crystal & space group & theory & m$_e$* [m_e] \\
\hline
rhombohedral In$_2$SeS & R3m, #160 & DFT (LDA) & 0.08 \\